DFT results

crystal, space group, theory, bulk/shear modulus ratio, longitudinal wave velocity [km s⁻¹], sound velocity vT (shear mode) [km s⁻¹], Debye-averaged speed of sound [km s⁻¹], Debye temp. [K], "κL,min [W/(m·K)]"
CoFeV4O12, #1, r2SCAN+U, 2.24, 5.37, 2.84, 3.18, 397, 1.1
C10H22O4SeSn2, #2, r2SCAN+rVV10, 2.19, 2.98, 1.59, 1.77, 246, 0.75
C14H13AgF6N5P, #2, r2SCAN+rVV10, 3.71, 3.40, 1.51, 1.71, 234, 0.76
MnTaO4, #12, r2SCAN+U, 2.68, 6.37, 3.18, 3.57, 454, 1.3